Simulation summary

HgZn$_2$SeTe$_2$ (P3m1, trigonal), +3% biaxial strain in the (10-10) plane by Stillinger-Weber (force field) => energy relative to the unstrained structure 13.04 meV atom⁻¹, average in-plane stress (tensile positive) 2.474 GPa
CuPt-ordered GaP$_{0.5}$As$_{0.5}$ by DFT (PBEsol) (remark: without LO-TO splitting) => highest optical phonon frequency at Γ 352 cm^-1
PbSbAsO$_6$ (P312, trigonal), -1.2% biaxial strain in the (0001) plane by DFT-LDA => computed smallest direct gap 2.517 eV
ordered AsSeBr$_{0.25}$Cl$_{0.25}$I$_{0.5}$, two-dimensional (2D) nanosheet by DFT (PBEsol) => a-axis lattice constant 3.818 Å, lattice parameter b 9.823 Å, mean NN distance 2.558 Å, out-of-plane distance between the outermost atoms 6.963 Å, smallest first-neighbour distance of selenium 2.420 Å, maximum first-shell Se–neighbour separation r$_{max}$ 2.649 Å